{"formula": "GdHf3H8", "sg": "Pm-3m", "xc": "DFT-r2SCAN", "E_f [eV atom⁻¹]": -0.56}
{"formula": "CaNiCu4", "sg": "P-6m2", "xc": "DFT-r2SCAN", "E_f [eV atom⁻¹]": -0.12}
{"formula": "Hg3O2", "sg": "P-1", "xc": "rev-vdW-DF2", "E_f [eV atom⁻¹]": -0.29}
{"formula": "NaCdPO4", "sg": "Pnma", "xc": "r2SCAN+rVV10", "E_f [eV atom⁻¹]": -2.25}
{"formula": "Li2Ag2Al", "sg": "R-3m", "xc": "DFT-r2SCAN", "E_f [eV atom⁻¹]": -0.20}
{"formula": "TiCu2Zn", "sg": "Fm-3m", "xc": "DFT-r2SCAN", "E_f [eV atom⁻¹]": -0.19}
{"formula": "RbLuSn2O6", "sg": "C2/m", "xc": "r2SCAN+rVV10", "E_f [eV atom⁻¹]": -2.40}
{"formula": "RhVO4", "sg": "I41md", "xc": "DFT-r2SCAN", "E_f [eV atom⁻¹]": -1.83}
{"formula": "Li2CdSe2", "sg": "P3m1", "xc": "r2SCAN+rVV10", "E_f [eV atom⁻¹]": -1.10}
{"formula": "Zr4IrCu", "sg": "I422", "xc": "DFT-r2SCAN", "E_f [eV atom⁻¹]": -0.43}
{"formula": "bulk Janus 2H-MoSeS", "xc": "DFT-r2SCAN", "E_f [eV atom⁻¹]": -0.86}
{"formula": "GaSbH2Cl2", "sg": "Imm2", "xc": "r2SCAN+D4", "E_f [eV atom⁻¹]": -0.52}
{"formula": "Zr2NiP2", "sg": "P63/mmc", "xc": "DFT-r2SCAN", "E_f [eV atom⁻¹]": -1.42}
{"formula": "Hg3SnF6", "sg": "C2/m", "xc": "DFT-r2SCAN", "E_f [eV atom⁻¹]": -1.94}
{"formula": "LaY2B6C3", "sg": "R-3m", "xc": "DFT-r2SCAN", "E_f [eV atom⁻¹]": -0.57}
{"formula": "Li2TiO3", "sg": "Imm2", "measured": "Li2TiO3 (C2/c): formation enthalpy = -2.8859 eV/atom (298.15 K)", "xc": "DFT-HSE06", "E_f [eV atom⁻¹]": -2.73}
{"formula": "RbNaPb2Te3", "sg": "R3m", "xc": "DFT-r2SCAN", "E_f [eV atom⁻¹]": -0.75}
{"formula": "1T-NbS2", "sg": "P-3m1", "measured": "NbS2 (phase not stated): formation enthalpy = -356 kJ/mol, or -1.23 eV/atom (298.15 K)", "xc": "DFT-r2SCAN", "E_f [eV atom⁻¹]": -1.17}
{"formula": "Li3AuS2", "sg": "Ibam", "xc": "DFT-r2SCAN", "E_f [eV atom⁻¹]": -1.17}
{"formula": "Pd2ZrTe2", "sg": "I-42d", "xc": "r2SCAN+rVV10", "E_f [eV atom⁻¹]": -0.75}
{"formula": "Ba4N2BrF", "sg": "R-3m", "xc": "r2SCAN+rVV10", "E_f [eV atom⁻¹]": -1.76}
{"formula": "half-Heusler TiIrSb", "xc": "DFT-r2SCAN", "E_f [eV atom⁻¹]": -0.94}
{"formula": "SrAcAlSnO6", "sg": "R3", "xc": "DFT-HSE06", "E_f [eV atom⁻¹]": -2.82}
{"formula": "Y3CuO6", "sg": "C2/m", "xc": "r2SCAN+rVV10", "E_f [eV atom⁻¹]": -3.09}
{"formula": "BiHgSn2F4", "sg": "P-1", "case": "no spin", "xc": "DFT-r2SCAN", "E_f [eV atom⁻¹]": -1.73}
{"formula": "α-SnO", "sg": "P4/nmm", "measured": "formation enthalpy = -286.2 kJ/mol (298 K)", "xc": "DFT-HSE06", "E_f [eV atom⁻¹]": -1.21}
{"formula": "PbYCuSe2S", "sg": "Cmcm", "xc": "DFT-r2SCAN", "E_f [eV atom⁻¹]": -1.23}
{"formula": "ZnGa3TiN5", "sg": "C2221", "xc": "DFT-r2SCAN", "E_f [eV atom⁻¹]": -0.78}
{"formula": "MgInCl3", "sg": "R-3c", "xc": "r2SCAN+rVV10", "E_f [eV atom⁻¹]": -1.72}
{"formula": "PaP", "sg": "Fm-3m", "xc": "DFT-r2SCAN", "E_f [eV atom⁻¹]": -1.46}
{"formula": "Rb2Ga2Sb2O7", "sg": "P-3m1", "xc": "DFT-r2SCAN", "E_f [eV atom⁻¹]": -1.85}
{"formula": "Be2P2O7", "sg": "C2/m", "xc": "r2SCAN+rVV10", "E_f [eV atom⁻¹]": -2.64}